- a-InZnO (In:Zn = 2:1), O atom (bonded to 2 In and 2 Zn; 2.46 Å from the defect) at interstitial H (charge -1; as H on metal; nearest metals In at 1.8 Å, In at 2.1 Å, In at 2.4 Å, Zn at 3.0 Å and Zn at 3.1 Å): HSE06 on r²SCAN geometries (remark: such values missed their lab check; a learned potential made the glass; usually not the lowest form at this charge) ¹⁷O quadrupolar coupling constant C_Q -2.10 MHz
- In-Ga-Zn oxide (amorphous, 1:1:2 metal atomic ratio), O atom (bonded to 1 In, 1 Ga and 2 Zn; 2.59 Å from the defect) at interstitial H (charge -1; as a hydroxyl; nearest metals Zn at 2.2 Å, In at 2.4 Å, Zn at 2.4 Å, Zn at 2.7 Å and Zn at 3.0 Å): HSE06 on r²SCAN geometries (remark: such values missed their lab check; a learned potential made the glass; it may ionize in a larger cell; metals trap two of the electrons, and in HSE06 such forms are almost never as stable as charge +1) ¹⁷O quadrupolar coupling constant C_Q 3.80 MHz
- a-GaZnO (Ga:Zn = 1:1), O atom (bonded to 2 Ga and 1 Zn; 3.14 Å from the defect) at interstitial H (charge +1; as a hydroxyl; nearest metals Zn at 2.5 Å, Ga at 2.5 Å, Ga at 2.5 Å, Ga at 2.6 Å and Zn at 2.8 Å): DFT-r2SCAN (remark: such values missed their lab check; a learned potential made the glass; includes a lasting rearrangement of the glass) ¹⁷O quadrupolar coupling constant C_Q 5.10 MHz, EFG asymmetry parameter η 0.57
- a-InGaO (In:Ga = 3:1), O atom (bonded to 3 In and 1 Ga; 2.96 Å from the defect) at an O vacancy holding one H (charge +1; as H on metal; the missing O was bonded to 4 In; nearest metals In at 2.0 Å, In at 2.2 Å, In at 2.4 Å, In at 2.6 Å and In at 3.3 Å): HSE06 on r²SCAN geometries (remark: such values missed their lab check; a learned potential made the glass) ¹⁷O quadrupolar coupling constant C_Q -1.50 MHz